Calculated properties

At the optB88-vdW//rev-vdW-DF2 level, cyclo[C(CH2CH3)CH2CH2CH2CH2]* → cyclo[C(CH2CH3)CH2CH2CH2CH]* + H* on Al/Ni-terminated NiAl(110) (remark: the same calculation in rev-vdW-DF2 missed its lab check) shows an activation barrier from the adsorbed reactant of 0.36 eV.

According to B2GP-PLYP-D3(BJ)//ωB97X-D3(BJ), the gas-phase ion-pair formation e⁻ + Bi(NMe2) → Bi⁺ + NMe2⁻ + e⁻ (remark: not checked against measurements; a ground state's spin is unsure; an atom's spin-orbit lowering may be too small) has a thermochemical threshold energy at 0 K of 8.38 eV.

At the rev-vdW-DF2//r2SCAN+rVV10 level, the reaction ZnI* + F* + HI(g) → ZnI2* + HF(g) at a top Zn atom (originally bonded to 5 F) on (110)-oriented ZnF2 surface (cell area 1.65 nm²) (remark: not checked against measurements; a state may be metastable) shows a reaction energy of the ligand's uptake of -0.16 eV.

According to PBEsol (partly with r2SCAN force constants) + T-matrix and Boltzmann transport, Ge replacing Al in 2H-AlN (direction-averaged, q = +1, n_def = 1e20 cm⁻³, carrier-phonon scattering not included) (remark: the same calculation in r2SCAN missed its lab check on dopants that give free carriers; the defect's scattering is probably a little low) has a lattice thermal conductivity at 200 K of 261 W/(m K), a lattice thermal conductivity at 400 K of 131 W/(m K) and a lattice thermal conductivity at 600 K of 89.2 W/(m K).

According to RPBE, P substituting for Co at the Σ5 (310)[001] symmetric tilt grain boundary in fluorite CoSi2 (solute coverage of one atom per 0.89 nm²) (remark: not checked against measurements; the host has moments that may be an artifact; the fracture surfaces are metastable) has a Rice-Wang change in the work of separation per solute atom (negative if embrittling) (solute at its most stable site on either fracture surface) of -2.16 eV.

At the rev-vdW-DF2 level, the surface reaction Al(N(CH3)2)[MeC(NMe)2]* → Al(N(CH3)2)* + MeC(NMe)2* on CoAl(110) terminated by Al and Co (Me-amd: N,N'-dimethylacetamidinate) shows a Al-N distance in the transition state (breaking bond) of 2.40 Å, a magnitude of the transition state's imaginary frequency (rigid slab) of 24 cm-1, a net Bader charge on the adsorbate in the transition state of 0.22 e and a zero-point correction to the forward barrier of -0.04 eV.

According to B2GP-PLYP-D3(BJ)//ωB97X-D3(BJ), the gas-phase DI channel e⁻ + HNO → 2e⁻ + NO⁺ + H (remark: not checked against measurements) has a thermochemical threshold energy at 0 K of 11.17 eV.

At the BEEF-vdW on rev-vdW-DF2 geometries level, an ordered monolayer of the phosphonic acid C18H39O3P (R-PO(OH)2 → RPO3H* + H*, R = octadecyl, H* on a surface anion) on bare (0001)-oriented α-Al2O3 substrate (remark: this kind of calculation missed its lab check; at one density or more, protons moved, so the layer isn't quite the equation's product; at one density or more, includes a rearrangement of the surface) shows a packing density with the lowest energy per molecule (out of 2.56, 3.41 and 5.11) of 2.56 molecules/nm².

According to r2SCAN-D4//PBE0-D3(BJ), gaseous TaH (remark: spin-orbit coupling is treated only roughly; a ground state's spin is unsure) has an energy of the quintet relative to the triplet of -12.3 kJ/mol and an energy of the broken-symmetry singlet relative to the triplet of 16.1 kJ/mol.

According to HSE06 on r2SCAN+rVV10 geometries, an antiparallel bilayer of MoSi2N4 in AbBcBbA BaAcAaB stacking (sites lettered from the bottom, anions in capitals) (remark: not checked against measurements) has a valence band maximum relative to the vacuum above (at Γ) of -5.827 eV, a share of the valence band maximum on layer 1 from the bottom of 50 %, a share of the valence band maximum on layer 2 from the bottom of 50 %, a conduction band minimum relative to the vacuum above (at K) of -3.492 eV, a share of the conduction band minimum on layer 1 from the bottom of 50 % and a share of the conduction band minimum on layer 2 from the bottom of 50 %.

According to r2SCAN+rVV10//rev-vdW-DF2, C2H5* → CH3CH* + H* on Rh(211) (remark: the same calculation in rev-vdW-DF2 missed its lab check; the slab's lower magnetic state isn't used) has an activation barrier from the adsorbed reactant of 0.32 eV.

According to r²SCAN, one excess Sc atom in hydrogenated a-SiCN at 39 at.% H (q = +1 e, averaged over the simulation cells) (remark: the glass is a bond-switching model; an electronic state is unsure) has a Bader charge of Sc (at the transition state of migration) of 1.48 e, a net spin moment (at the transition state of migration) of 0.5 μB, a distance from Sc to its nearest atom (at the transition state of migration) of 1.89 Å and a strain energy of the glass (at the transition state of migration) of 3.67 eV.